{"compound": "V_O near the interfaces of SiO2 on the two polar faces of 4H-SiC", "system": "2.6 Å into the amorphous SiO2 from interface 1, the Si face, (0001), of 4H-SiC against SiO2, at a site bonded to 2 Si, Fermi level at the VBM of 4H-SiC, against O2 molecules", "method": "HISS", "remark": "one site in one model; not converged with the cell's size; not checked against measurements", "formation energy (q = +2) [eV]": 3.86}